{"formula": "clean NiSi(010) slab (Miller indices referred to the Pnma cell with b shortest)", "case": "surface Si atom (bonded to 4 Ni and Si, and to Al of the adsorbate; 0.1 Å above the adsorbate-free surface's top heavy atom) beside reacted AlMe2Cl (split into CH3AlCl (on Ni and Si) and CH3 (on Si)), coverage 0.89 per nm²", "xc": "RPBE ΔSCF on r²SCAN+rVV10 geometries", "remark": "its lab check passed, but had no case like this; the thin slab distorts; the surface is metastable, as it has a lower form; other products may be lower", "Si 2p3/2 binding energy (referenced to the Fermi level, calibrated to one measured line) [eV]": 98.95, "Si 2p3/2 binding energy shift relative to the substrate peak [eV]": -0.73}
{"formula": "amorphous SiO2 surface at a coverage of 4.1 OH per nm²", "case": "surface Si atom (bonded to 3 O, and to Si of the adsorbate; 3.4 Å below the adsorbate-free surface's top heavy atom) beside reacted SiH2 (inserted into a surface Si-O bond), coverage 0.69 per nm²", "xc": "PBEsol ΔSCF on r²SCAN+rVV10 geometries", "remark": "its lab check passed, but had no case like this; one small patch, and a learned potential made the glass; the surface is metastable, as it has a lower form; other products may be lower", "EB(Si 2p3/2) (adsorbate-free surface E_vac = 0, calibrated to one experimental line) [eV]": 107.87, "Si 2p3/2 binding energy shift relative to the substrate peak [eV]": -0.72}
{"formula": "(2×1)-reconstructed Si(100) surface with each dimer atom capped by one H", "case": "surface Si atom (bonded to 3 Si, and to Si of the adsorbate; level with the adsorbate-free surface's top heavy atom) beside the adsorbed product of the step Si-H* + Si(nPr)(OMe)3 → Si-Si(nPr)(OMe)2* + MeOH, coverage 0.85 per nm²", "xc": "PBEsol ΔSCF on r²SCAN+rVV10 geometries", "remark": "its lab check passed, but had no case like this; the product may have lower forms", "EB(Si 2p3/2) (adsorbate-free surface E_vac = 0, calibrated to one experimental line) [eV]": 103.96, "Si 2p3/2 binding energy shift relative to the substrate peak [eV]": -0.03}
{"formula": "bare β-Si3N4(10-10)", "case": "surface Si atom (bonded to 4 N; 0.6 Å below the surface's top heavy atom; one of 3 alike)", "xc": "HSE06 ΔSCF on r²SCAN+rVV10 geometries", "remark": "its lab check passed, but had no case like this", "Si 2p3/2 photoelectron peak position on a vacuum-referenced binding-energy scale calibrated with one experimental line [eV]": 108.52, "Si 2p3/2 binding energy shift relative to the substrate peak [eV]": 1.09}
{"formula": "Ru(0001) (clean surface)", "case": "Si atom (in H3NSi3; bonded to H and N, and to 3 Ru of the surface) of reacted trisilylamine (split into H6NSi3 (on Ru) and 3 × H (on Ru)), coverage 0.99 per nm²", "xc": "r²SCAN ΔSCF on r²SCAN+rVV10 geometries", "remark": "its lab check passed, but had no case like this; other products may be lower", "Si 2p3/2 binding energy (referenced to the Fermi level, calibrated to one measured line) [eV]": 99.99}
{"formula": "uncovered (111) face of CoSi2 with a terminal silicon–cobalt–silicon trilayer", "case": "surface Si atom (bonded to H, 3 Co and 3 Si; level with the adsorbate-free surface's top heavy atom) beside reacted SiHMe3 (split into C3H9Si (on Co) and H (on Co and Si)), coverage 0.91 per nm²", "xc": "r²SCAN ΔSCF on r²SCAN+rVV10 geometries", "remark": "its lab check passed, but had no case like this; other products may be lower", "Si 2p3/2 binding energy (referenced to the Fermi level, calibrated to one measured line) [eV]": 99.06, "Si 2p3/2 binding energy shift relative to the substrate peak [eV]": -0.32, "Si 2p3/2 BE shift from the substrate line (initial-state part only) [eV]": -0.14, "ΔBE_final(Si 2p3/2) vs. substrate peak [eV]": -0.18}
{"formula": "amorphous Al2O3 surface at a coverage of 7.2 OH per nm²", "case": "Si atom (in I3Si; bonded to 3 I, and to O of the surface) of reacted SiI4 (split into I3Si (on O) and I (with no bond to the surface)), coverage 0.90 per nm²", "xc": "r²SCAN ΔSCF on r²SCAN+rVV10 geometries", "remark": "its lab check passed, but had no case like this; one small patch, and a learned potential made the glass; the surface is metastable, as it has a lower form; other products may be lower", "EB(Si 2p3/2) (adsorbate-free surface E_vac = 0, calibrated to one experimental line) [eV]": 107.83}
{"formula": "Si0.5Ge0.5(100)-(2×1), with one H on each dimer atom", "case": "surface Si atom (bonded to 3 Ge, and to Hf of the adsorbate; 0.2 Å above the adsorbate-free surface's top heavy atom) beside the adsorbed product of the step Si-H* + Hf(NEtMe)4 → Si-Hf(NEtMe)3* + HNEtMe, coverage 0.82 per nm²", "xc": "r²SCAN ΔSCF on r²SCAN+rVV10 geometries", "remark": "its lab check passed, but had no case like this; one random arrangement of the alloy; the product may have lower forms", "EB(Si 2p3/2) (adsorbate-free surface E_vac = 0, calibrated to one experimental line) [eV]": 103.56, "Si 2p3/2 binding energy shift relative to the substrate peak [eV]": -0.39, "Si 2p3/2 BE shift from the substrate line (initial-state part only) [eV]": -0.40, "ΔBE_final(Si 2p3/2) vs. substrate peak [eV]": 0.01}